First-principles data

compound & system & functional & result \\
\hline
polar orthorhombic ZrO$_2$ (space group Pca2_1) with 6.25% of the cations replaced by Ba and 12.5% by Ta & stress-free, single Zr$_{26}$Ta$_4$Ba$_2$O$_{64}$ special quasirandom structure, collective polarization reversal through the Pbcm intermediate with oxygen crossing the cation planes & r2SCAN+rVV10 & volume per cation site (at the transition state) 34.11 Å³; calculated band gap (at the transition state) 3.69 eV \\
barium-doped Hf$_{0.5}$Zr$_{0.5}$O$_2$ in the polar Pca2_1 phase, Ba on 3.12% of cation sites with compensating V_O on 1.56% of O sites & (001) film biaxially strained by 0%, one Zr$_{16}$Hf$_{15}$BaO$_{63}$ SQS, P reversal in 32 f.u., lowest path found, path unconstrained & r2SCAN+rVV10 & volume per cation site (at the transition state) 34.09 Å³; calculated band gap (at the transition state) 4.45 eV \\
silicon-doped wurtzite Zn$_{0.67}$Mg$_{0.33}$O (4.17% of the cation sites) with 4.17% compensating cation vacancies & zero external stress, single Zn$_{28}$Mg$_{16}$Si$_2$O$_{48}$ SQS cell, lowest-lying free (unconstrained) switching path found, 48-f.u. cell & r2SCAN+rVV10 & volume per cation site (at the transition state) 23.47 Å³; c/a ratio (at the transition state) 1.570; calculated band gap (at the transition state) 1.84 eV \\
antipolar orthorhombic (Pbca) ZrO2 with La on 6.25% of the cation sites and Ta on 6.25% of the cation sites & clamped to the polar phase's (001) plane at -2% biaxial strain, in its own lowest orientation, one quasi-random Zr28La2Ta2O64 cell & r2SCAN+rVV10 & volume per cation site 34.20 Å³; mean in-plane stress (positive if tensile) 0.1 GPa \\
layered hexagonal AlN co-doped with 16.7 cat% Ga and 16.7 cat% Y, held flat & σ = 0, single SQS configuration, Al$_{32}$Ga$_8$Y$_8$N$_{48}$ & r2SCAN+rVV10 & volume per cation site 22.27 Å³; c/a ratio 1.299 \\
indium-doped ZrO$_2$ in the polar Pca2_1 phase, In on 6.25% of cation sites with compensating V_O on 1.56% of O sites & -2% biaxially strained (001) film, disorder represented by a single Zr$_{30}$In$_2$O$_{63}$ SQS, concerted polarization flip, polar and spacer layers exchanging roles & r2SCAN+rVV10 & volume per cation site (at the transition state) 33.13 Å³; calculated band gap (at the transition state) 4.09 eV \\
zinc blende ZnS & at its own relaxed lattice constants & r2SCAN+rVV10 & volume per cation site 38.69 Å³ \\
polar orthorhombic (Pca21) ZrO2 with Zn on 3.12% of the cation sites and compensating vacancies on 1.56% of the O sites & (001) film at -2% biaxial strain, one quasi-random Zr31ZnO63 cell, uniform polarization reversal with oxygen crossing the cation planes, through Pbcm & r2SCAN+rVV10 & volume per cation site (at the transition state) 32.67 Å³; calculated band gap (at the transition state) 3.78 eV \\